Computed values

According to PET-OMat-S (machine-learned potential), Ni3Sn2Sb2 (Cm) (-2.4% biaxial strain in the (001) plane) has an E(ε) − E(0) of 10.23 meV atom⁻¹ and an average in-plane stress (tensile positive) of -3.858 GPa. At the PBE level, sibirskite (CaHBO3) ((001) in-plane biaxial strain of -2%) shows an E(ε) − E(0) of 3.835 meV atom⁻¹ and an average in-plane stress (tensile positive) of -2.588 GPa. At the PET-MAD-S 1.6 (machine-learned potential) level, the zirconium niobium phosphide ZrNbP (Pnma, no. 62) ((001) in-plane biaxial strain of -1.2%) shows an E(ε) − E(0) of 4.902 meV atom⁻¹ and an average in-plane stress (tensile positive) of -3.900 GPa. According to LDA, ordered PbS0.25Se0.25Te0.5 (C2/m, no. 12) (uniaxial [100] strain of -1.5%) has an E(ε) − E(0) of 0.973 meV atom⁻¹ and a σ_uniaxial (tensile > 0) of -0.687 GPa. At the PET-OMAD-S (machine-learned potential) level, HgZnTe2 (R3m) (+3% biaxial strain in the (0001) plane, other dimensions held) shows an E(ε) − E(0) of 16.10 meV atom⁻¹ and an average in-plane stress (tensile positive) of 2.615 GPa. According to PET-OMat-S (machine-learned potential), the vanadium tantalum carbide VTaC2 (I41/amd, no. 141) ([100] axis strained by +2%, remaining dimensions unchanged) has an E(ε) − E(0) of 7.071 meV atom⁻¹ and a σ_uniaxial (tensile > 0) of 10.72 GPa. According to LDA, TiZr2GeO8 (Cm, no. 8) (ε_biax = +3% in the (100) plane, all other strains zero) has an E(ε) − E(0) of 23.92 meV atom⁻¹ and an average in-plane stress (tensile positive) of 9.257 GPa. At the r2SCAN level, Ge7Si5 (P3m1) (+1.5% biaxial strain in the (10-10) plane) shows an E(ε) − E(0) of 5.591 meV atom⁻¹ and an average in-plane stress (tensile positive) of 2.913 GPa. According to LDA, Ge2CO2 (I-4m2) (-2.4% biaxial strain in the (001) plane, other dimensions held) has an E(ε) − E(0) of 15.99 meV atom⁻¹ and an average in-plane stress (tensile positive) of -9.918 GPa. According to PBEsol, ordered Zr0.25Ti0.75O2 (Pm, no. 6) (uniaxial [100] strain of +2%) has an E(ε) − E(0) of 0.898 meV atom⁻¹ and a σ_uniaxial (tensile > 0) of 0.912 GPa. According to PBE+D3(BJ), Mo2S3Se (P3m1) (+3.6% uniaxial strain along [11-20]) has an E(ε) − E(0) of 13.08 meV atom⁻¹ and a σ_uniaxial (tensile > 0) of 6.390 GPa. At the PBE level, Tl2TaNbO6 (P4/mmm) (+3% uniaxial strain along [110]) (remark: doubtful: it includes the strain energy of another functional's geometry) shows an E(ε) − E(0) of 3.032 meV atom⁻¹. According to PBEsol, ordered In0.4Al0.6As0.8Sb0.2 (R3m, no. 160) (uniaxial [11-20] strain of +0.8%) has an E(ε) − E(0) of 0.426 meV atom⁻¹ and a σ_uniaxial (tensile > 0) of 0.658 GPa. At the MACE-MPA-0+D3(BJ) (machine-learned potential) level, Ga4AsPSb2 (P-4m2) (+1.12% shear strain between [110] and [001]) shows an E(ε) − E(0) of 0.443 meV atom⁻¹ and a shearing stress of 0.508 GPa. According to r2SCAN, Ti2Si3C5 (P3m1, no. 156) (uniaxial [0001] strain of +0.5%) (remark: doubtful: it includes the strain energy of another functional's geometry) has an E(ε) − E(0) of -0.115 meV atom⁻¹. At the GFN1-xTB (tight binding) level, ordered In0.5Ga0.5P (Pmn21, no. 31) (uniaxial [100] strain of +2%) shows an E(ε) − E(0) of 2.596 meV atom⁻¹ and a σ_uniaxial (tensile > 0) of 1.715 GPa.